Calculated properties

With PBE+D3(BJ), we obtain for a two-dimensional (2D) nanosheet of monoclinic Bi3SbTe6 (Cm, monoclinic) (layer count 2) (remark: doubtful) a conduction band minimum below the vacuum level of 4.41 eV. Experiment gives Bi2Te3 (R-3m) an electron affinity of 5.2 eV. With PBE+D3, we obtain for a two-dimensional (2D) nanosheet of rhombohedral dibismuth tritelluride (R-3m, rhombohedral) (layer count 3) a conduction band minimum below the vacuum level of 4.34 eV.